First-principles data

We ran r2SCAN on HSE06 geometries on a Cd–In defect pair (Cd_Ga–In_Ga) in wurtzite GaN (charge 0, spin 1/2, about Cs symmetry, nucleus: Cd with 4 N at 2.14 to 2.25 Å, part of the defect, 2.25 Å from the atom with the most spin) (remark: the isotropic part lacks core polarization) and found that its ¹¹¹Cd isotropic hyperfine coupling constant is 274 MHz and its axial part (A∥ − a_iso)/2 of the cadmium-111 hyperfine interaction is -34.3 MHz.